Simulation summary

Q: What does rev-vdW-DF2 give for CCO(ads) on CO-precovered Ir(111) with a CO areal density of 3.9 × 10^14 cm⁻² (simulation cell of 1.03 nm² in the surface plane)?
A: The shortest bond from adsorbate C to surface Ir is 2.06 Å, the C-C bond length within the adsorbate is 1.34 Å and the C-O bond length within the adsorbate is 1.16 Å.

Task: estimate the r2SCAN + SOC result for Re3N [P-6m2] (remark: not checked against measurements).
Answer: product ρλ of resistivity and mean free path (constant mean free path, along a) 10.5 ×10⁻¹⁶ Ω m², product ρλ of resistivity and mean free path (constant mean free path, along c) 6.39 ×10⁻¹⁶ Ω m² and product ρλ of resistivity and mean free path (constant mean free path, averaged over directions) 8.63 ×10⁻¹⁶ Ω m²

Task: estimate the r2SCAN-D4//ωB97X-D3(BJ) result for dissociative electron attachment to gas-phase MnS2 yielding MnS⁻ + S (remark: not checked against measurements; a ground state's spin is unsure).
Answer: thermochemical threshold energy at 0 K 1.40 eV

Task: estimate the optB88-vdW//rev-vdW-DF2 result for the dissociation of adsorbed CH2CCHC(CH2)OH into adsorbed CH2CCHC(CH2)O and H on Mo(111) (remark: not checked against measurements).
Answer: reaction energy (each species adsorbed separately) -1.35 eV

Q: What does a collision-limit estimate on ωB97M(2)//PBE0-D3(BJ) with Lindemann falloff give for the gas-phase reaction Al(acac)I2 → Al(acac)I + I (acac: acetylacetonate) (remark: not checked against measurements)?
A: The log10 of an upper bound on the rate constant in s⁻¹ (300 °C, in 100 Pa of N2) is -16.2.

Task: estimate the RPBE result for Cl substituting for Si at the Σ5 (310)[001] symmetric tilt grain boundary in fluorite NiSi2 (one solute atom per 0.92 nm²) (remark: not checked against measurements; the solute relaxes over 1 Å off that site).
Answer: segregation energy from a substitutional site in bulk NiSi2 (negative if bound) (most stable site) -1.57 eV

Q: What does vdW-DF2 give for CH3 on an initially clean (100) surface of TiN (non-dissociative adsorption, θ = 0.86 nm⁻²)?
A: The shortest bond from adsorbate C to surface Ti is 2.19 Å.

Task: estimate the HSE06 result for Ba incorporated on the Ga sublattice in GaAs (gallium arsenide) (remark: not checked against measurements).
Answer: highest stable charge 1 e and lowest stable charge -1 e

Q: What does LDA give for wz-ZnO with a cation-site Ca concentration of 16.7% (fully relaxed, single Zn40Ca8O48 SQS) (remark: not checked against measurements)?
A: The static permittivity perpendicular to c (at fixed strain) is 8.72 and the static permittivity along c (at fixed strain) is 10.09.

Task: estimate the HISS result for a Ge dangling bond back-bonded to three Ge atoms near the SiO2/Ge(001) interface (0.7 Å into the Ge from interface 1, total charge 0, reaction: Ge• + H2 → Ge-H + H) (remark: one path at one site in one model; not checked against measurements).
Answer: energy of the initial state relative to the neutral dangling bond alone and H2 in the gas 0.01 eV, energy of the transition state relative to the neutral dangling bond alone and H2 in the gas 1.47 eV, energy of the final state relative to the neutral dangling bond alone and H2 in the gas 1.36 eV and reaction energy from separated reactants to separated products 1.33 eV

Q: What does PBEsol give for Si,C-codoped wurtzite Al0.75Sc0.25N with 4.17% of the cation sites occupied by Si and 4.17% of the anion sites by C (fully relaxed, single Al34Sc12Si2C2N46 SQS) (remark: the same calculation in r2SCAN+rVV10 missed its lab check)?
A: The optical permittivity perpendicular to c is 5.33 and the optical permittivity along c is 5.64.

Task: estimate the r2SCAN+rVV10 result for NH2 on the unhydroxylated, clean rutile SnO2(110) slab (non-dissociative adsorption, θ = 0.78 nm⁻²).
Answer: shortest bond from adsorbate N to surface Sn 2.19 Å, shortest hydrogen bond (N-H···O, from the adsorbate's H to the acceptor) 1.92 Å and largest change in N-H bond length on adsorption 0.015 Å

Task: estimate the optB88-vdW//rev-vdW-DF2 result for RuP3 [#2] (remark: on a k-mesh that can miss the band edges).
Answer: theoretical band gap 1.04 eV

Q: What does r2SCAN+rVV10//rev-vdW-DF2 give for the reaction Ru(acac)2(CO)2* + O* → Ru(CH3C(O)CHC(CH2)O)(acac)(CO)2* + OH* on Ru(10-15) (acac: acetylacetonate) (remark: the same calculation in rev-vdW-DF2 missed its lab check; a lower path, on which other bonds change too, may exist)?
A: The activation barrier from the separately adsorbed reactants is 1.41 eV.

Q: What does r2SCAN give for wz-GaN with a cation-site In concentration of 33.3% ((0001) film, +2% biaxial strain, one Ga32In16N48 SQS, single-domain) (remark: not checked against measurements)?
A: The elastic constant C11 is 273 GPa, the elastic constant C12 is 98 GPa, the elastic constant C13 is 89 GPa, the elastic constant C33 is 287 GPa and the elastic constant C44 is 80 GPa.

Q: What does HISS give for an interstitial H2 molecule in amorphous In2O3 (mean over sites beside voids) (remark: a learned potential made the glass; not checked against measurements)?
A: The lowest single-hop barrier (charge 0, H2 moves to another place) is 0.83 eV and the lowest single-hop barrier (charge 0, from H2 to one H on metal and a hydroxyl) is 0.49 eV.

Q: What does ωB97M-V//ωB97X-D3(BJ) give for the gas-phase dissociation GaH2(SiMe3) → GaH(SiMe3) + H (remark: not checked against measurements)?
A: The bond dissociation energy at 0 K is 3.29 eV.

Task: estimate the HSE06-D3(BJ)//r2SCAN+rVV10 result for the reaction Hf(NEtMe)4 → HfC12H32N4(H)* (in which the surface's O-H bond parts, with what it took from the surface in brackets; Hf(NEtMe)4 = tetrakis(ethylmethylamido)hafnium) at a full inhibitor layer of aniline (bound by aniline + OH* → C6H6N* + H2O; 4.2 per nm²) on amorphous HfO2 surface bearing 6.7 OH groups per nm² (lateral cell area: 1.19 nm²) (remark: not checked against measurements; a product has no bond to the surface, and might desorb; a surface atom is drawn up, over an unknown barrier; one patch of a glass that a learned potential made).
Answer: reaction energy (from the separated reactants to the adsorbed products) 0.91 eV

Q: What does r2SCAN give for Mg on Si's site next to interstitial H in 4H-SiC [P63mc] (4H polytype, charge -1, Cs symmetry, local vibrational mode: the 3rd highest of 3, a bend or wag of H across its bond to C, in a phonon gap) (remark: its lab check passed, but had no case like this)?
A: The harmonic wavenumber is 704 cm-1.

Task: estimate the transition-state theory on HSE06-D3(BJ)//r2SCAN+rVV10 result for the reaction H2(g) → H* + H* (dissociative adsorption; H goes to the In adatom and H to the In rest atom) at an adatom and the nearest rest atom (bare In and bare In) on clean In-adatom InN(0001)-(2×2) surface (1.30 nm² slab cell) (remark: r2SCAN+rVV10 missed its lab check on barriers; the path was followed in a higher electronic state).
Answer: log10 of the rate of crossing the barrier in s⁻¹ (from the gas at 1 Torr, per free site, 400 °C) 0.4, log10 of the rate of crossing the barrier in s⁻¹ (from the gas at 1 Torr, per free site, 550 °C) 1.0 and log10 of the rate of crossing the barrier in s⁻¹ (from the gas at 1 Torr, per free site, 700 °C) 1.5

Q: What does LDA give for tetragonal (P42/nmc) Hf0.5Zr0.5O2 with Zn on 3.12% of the cation sites and compensating vacancies on 1.56% of the O sites (clamped to the polar phase's (001) plane at 0% biaxial strain, in its own lowest orientation, one quasi-random Zr16Hf15ZnO63 cell) (remark: not checked against measurements)?
A: The mean optical permittivity is 5.32.

Q: What does transition-state theory on r2SCAN+rVV10 give for one Kr atom in low-density non-crystalline SiO2 (at one cell's limiting aperture, a ring window of 9 Si and 9 O atoms, centered 2.58 Å from the closest atom of the undeformed glass, nearest contact Kr–O 2.88 Å) (remark: not checked against measurements; the glass is a bond-switching model; may hold only below about 10^5 Pa; uncertain by an order of magnitude or more; a real film may be far more permeable)?
A: The log10 of the permeability in mol/(m s Pa) (that cell's, dilute gas, 25 °C) is -17.3.

Task: estimate the HSE06 result for substitutional N on the O site in amorphous Ga-Zn-O (Ga:Zn = 2:1) (in place of an O atom that had two Ga neighbors at 1.82 and 1.84 Å and one Zn neighbor at 1.95 Å) (remark: a learned potential made the glass; not checked against measurements, and a related check on crystals missed; a single hole may be bound too weakly; one site in one model).
Answer: effective correlation energy U 0.45 eV

Q: What does HSE06 give for Ge incorporated on the Al sublattice in alpha-alumina [#167] (lowest formation energy configuration for each q) (remark: not checked against measurements)?
A: The transition level above valence band (+1/-1) is 5.64 eV, the pressure coefficient of the transition level's height above the valence band (+1/-1) is 34 meV/GPa and the pressure coefficient of the transition level's depth below the conduction band (+1/-1) is 18 meV/GPa.

Task: estimate the RPBE//rev-vdW-DF2 result for atomic H adsorbed on Ni/Si-terminated NiSi(111) precovered with 10.4 Si per nm² (1.16 nm² cell) (remark: the same calculation in rev-vdW-DF2 missed its lab check on clean surfaces).
Answer: formation energy (against H2(g)) -0.58 eV and change in adsorption energy from the clean surface (positive if weaker) -0.05 eV

Task: estimate the transition-state theory on PBE0-D3(BJ) result for the gas-phase reaction Ga(OEt) → Ga(OH) + C2H4 (remark: not checked against measurements).
Answer: log10 of the high-pressure rate constant in s⁻¹ (200 °C) -15.8, log10 of the high-pressure rate constant in s⁻¹ (300 °C) -10.6 and log10 of the high-pressure rate constant in s⁻¹ (400 °C) -6.9

Q: What does a collision-limit estimate on r2SCAN-D4//PBE0-D3(BJ) give for the gas-phase reaction Ti(NMe2)3(NC4H8) → Ti(NMe2)3 + NC4H8 (NC4H8: pyrrolidino) (remark: not checked against measurements)?
A: The log10 of an upper bound on the high-pressure rate constant in s⁻¹ (200 °C) is -15.7, the log10 of an upper bound on the high-pressure rate constant in s⁻¹ (300 °C) is -9.5 and the log10 of an upper bound on the high-pressure rate constant in s⁻¹ (400 °C) is -5.2.

Task: estimate the r2SCAN result for a Zn atom (bonded to 4 O; 3.83 Å from the defect) at an O vacancy (charge 0; the missing O was bonded to 1 Ga and 3 Zn; nearest metals Zn at 1.5 Å, Ga at 1.6 Å, Zn at 2.2 Å, Zn at 2.6 Å and Zn at 2.8 Å) in amorphous indium gallium zinc oxide with an atomic ratio of In:Ga:Zn = 1:1:4 (remark: not checked against measurements; a learned potential made the glass; includes a lasting rearrangement of the glass; with the core hole its sign may differ).
Answer: initial-state Zn 1s binding-energy shift (relative to its element's mean in the defect-free film) -0.03 eV and initial-state Zn 1s binding-energy shift (relative to the same atom without the defect) -0.06 eV

Q: What does PBEsol give for a (100) superlattice of anatase TiO2 and SnO2 (1 and 1 cation planes in turn, stress-free, space group Pmma) (remark: not checked against measurements)?
A: The lowest zone-center optical phonon (24-atom cell, no LO-TO splitting) is 36 cm-1 and the highest zone-center optical phonon (24-atom cell, no LO-TO splitting) is 784 cm-1.

Task: estimate the PBE0-D3(BJ)//ωB97X-D3(BJ) result for the gas-phase dissociative electron attachment e⁻ + InH3(SMe2) → InH2(SMe2) + H⁻ (remark: not checked against measurements).
Answer: thermochemical threshold energy at 0 K 2.42 eV

Task: estimate the RPBE result for a single ruthenium atom on the (100) face of tantalum (remark: the same calculation in r2SCAN+rVV10 missed its lab check on metal adatoms).
Answer: adsorption energy from the free atom (negative if bound) -7.146 eV

Q: What does RPBE-D3//r2SCAN+rVV10 give for CoCp2 adsorbed on Si0.5Ge0.5(100)-(2×1), with one Cl on each dimer atom (coverage 0.82 per nm², intact) (remark: not checked against measurements; the gap nearly closes, so it's sensitive to the cell and method; one random arrangement of the alloy)?
A: The adsorption energy (negative if bound) is -0.93 eV.